Task: estimate the HSE12s result for Au2 Pd1 Sn4(010) (C2/m, No. 12) (d_slab = 4.2 Å).
Answer: work function 4.72 eV

Task: estimate the r2SCAN+rVV10+SOC result for Mo1 Re1 S4 (Pm, No. 6) (remark: doubtful).
Answer: theoretical widest gap near the Fermi level 0.222 eV

Q: What does DFT-r2SCAN give for Co2 Ni1 (I41/amd, No. 141)?
A: The volume is 10.7 Å³ per atom.

Task: estimate the DFT-HSE06 result for neutral Pt on the Zn site (5-fold site) in Ga4 Pt1 Sr2 Zn3 (P-4m2, No. 115) (30-site supercell).
Answer: density of states within about 0.4 eV of the Fermi level 0.361 states/eV per atom